1. bare Ge(100), with buckled dimers (p(2×2)), surface Ge atom (bonded to 3 Ge, and to Co of the adsorbate; 0.5 Å below the adsorbate-free surface's top heavy atom) beside intact adsorbed CoCp(CO)2, coverage 0.78 per nm²: PBEsol ΔSCF on r²SCAN+rVV10 geometries (remark: its lab check passed, but had no case like this; a 3p hole stands in for the 3d one) Ge 3d5/2 binding energy (referenced to the vacuum level of the adsorbate-free surface, calibrated to one measured line) 33.87 eV, Ge 3d5/2 binding energy shift relative to the substrate peak 0.05 eV